Computed values

Formula & Space group & Case & Functional & Remark & Result & experiment \\
\hline
hcp Co & - & (0001) plane strained biaxially by -1.2% & PET-OMat-S (machine-learned potential) & - & lowest optical phonon at the zone centre (negative if imaginary) 159.2 cm⁻¹ & - \\
MnFePt3Ni3 & P4mm & - & MACE-MPA-0 (machine-learned potential) & - & lowest optical phonon at the zone centre (negative if imaginary) 94.49 cm⁻¹ & - \\
Mo2S3Te & P3m1 & -1.5% uniaxial strain along [0001] & PBE+D3(BJ) & - & lowest optical phonon at the zone centre (negative if imaginary) 38.31 cm⁻¹ & - \\
wurtzite AlP & P6$_{3}$mc, hexagonal & [1$\bar{1}$00] axis strained uniaxially by +2% & GFN1-xTB (tight binding) & - & lowest optical phonon at the zone centre (negative if imaginary) 93.27 cm⁻¹ & - \\
ordered Mg$_{0.5}$Zn$_{0.5}$O & R3m, rhombohedral & - & DFT (PBEsol) & - & lowest optical phonon at the zone centre (negative if imaginary) 75.32 cm⁻¹; mean electronic relative permittivity 3.912; long-wavelength refractive index (mean over directions) 1.978 & - \\
4H-Ge & P63/mmc & +1.5% biaxial strain in the (10-10) plane & Tersoff (force field) & - & lowest optical phonon at the zone centre (negative if imaginary) 74.88 cm⁻¹ & - \\
ScAl5N6 & C2/m & -2% uniaxial strain along [010] & DFT (PBEsol) & - & lowest optical phonon at the zone centre (negative if imaginary) 251.9 cm⁻¹; mean electronic relative permittivity 6.050; long-wavelength refractive index (mean over directions) 2.460 & - \\
ReO3-type WO$_{3}$ & - & [110] axis strained uniaxially by -3% & r2SCAN meta-GGA & - & lowest optical phonon at the zone centre (negative if imaginary) -287.7 cm⁻¹ & - \\
copper zinc aluminum phosphide CuZnAlP$_{2}$ & Pmmm, orthorhombic & - & PBE+D3(BJ) & - & lowest optical phonon at the zone centre (negative if imaginary) -119.6 cm⁻¹ & - \\
Au$_{2}$In intermetallic & I4/mmm, tetragonal & fixed Au$_{2}$Al cell & r2SCAN meta-GGA & - & lowest optical phonon at the zone centre (negative if imaginary) 125.2 cm⁻¹ & - \\
FeAsI & Pmn2$_{1}$, orthorhombic & - & DFT (PBE) & - & lowest optical phonon at the zone centre (negative if imaginary) 97.79 cm⁻¹ & - \\
potassium lithium tantalum oxide KLiTa$_{2}$O$_{6}$ & R3, rhombohedral & - & SevenNet-l3i5+D3(BJ) (machine-learned potential) & - & lowest optical phonon at the zone centre (negative if imaginary) 57.47 cm⁻¹ & - \\
Pt2Si & I4/mmm & +2.4% biaxial strain in the (110) plane, other dimensions held & PET-MAD-S 1.6 (machine-learned potential) & doubtful & lowest optical phonon at the zone centre (negative if imaginary) 129.6 cm⁻¹ & - \\
BiSb$_{3}$S$_{6}$ & R3m, rhombohedral & - & PET-OMAD-S+D3(BJ) (machine-learned potential) & - & lowest optical phonon at the zone centre (negative if imaginary) 27.35 cm⁻¹ & - \\
CdZn3S3Se & Cm & +1.6% biaxial strain in the (001) plane, other dimensions held & r2SCAN meta-GGA & - & lowest optical phonon at the zone centre (negative if imaginary) 55.02 cm⁻¹; mean electronic relative permittivity 5.644; long-wavelength refractive index (mean over directions) 2.376 & - \\
ordered WS$_{1.5}$Se$_{0.5}$ & Pmm2, orthorhombic & [001] axis strained uniaxially by +1% & GFN1-xTB (tight binding) & - & lowest optical phonon at the zone centre (negative if imaginary) 23.06 cm⁻¹ & - \\
molybdenum telluride MoTe$_{2}$ & - & isolated sheet & r2SCAN+rVV10+SOC & - & lowest optical phonon at the zone centre (negative if imaginary) 118.5 cm⁻¹ & - \\
monoclinic Al2 Ga1 In1 Sb4 & Pm & - & PET-OMAD-S (machine-learned potential) & - & lowest optical phonon at the zone centre (negative if imaginary) 37.57 cm⁻¹ & - \\
ordered Ga$_{0.5}$Al$_{0.5}$N & P3m1, trigonal & -2.4% (0001) biaxial strain, out-of-plane dimension fixed & DFT (PBE) & - & lowest optical phonon at the zone centre (negative if imaginary) 176.4 cm⁻¹ & - \\
barium titanium oxide BaTiO$_{3}$ & Amm2, orthorhombic & - & DFT (PBEsol) & - & lowest optical phonon at the zone centre (negative if imaginary) -78.39 cm⁻¹; mean electronic relative permittivity 6.027; long-wavelength refractive index (mean over directions) 2.455 & refractive index = 2.395 (orthorhombic, at 589 nm, least principal value); BaTiO3 (P4mm): electronic permittivity = 5.8 (from n squared) \\
yttrium scandium indium nitride YSc$_{2}$InN$_{4}$ & P4mm, tetragonal & - & DFT (PBE) & - & lowest optical phonon at the zone centre (negative if imaginary) 104.3 cm⁻¹ & - \\
nickel silicide Ni$_{3}$Si & Pm$\bar{3}$m, cubic & (001) plane strained biaxially by -1% & GFN1-xTB (tight binding) & - & lowest optical phonon at the zone centre (negative if imaginary) -37.91 cm⁻¹ & - \\
ZnSnAs2 & I-42d & on the lattice of ZnSnSb2 & PET-MAD-S 1.6 (machine-learned potential) & - & lowest optical phonon at the zone centre (negative if imaginary) 72.51 cm⁻¹ & - \\
In$_{4}$BSb$_{5}$ & R3m, rhombohedral & - & PET-OMat-S (machine-learned potential) & - & lowest optical phonon at the zone centre (negative if imaginary) 24.45 cm⁻¹ & - \\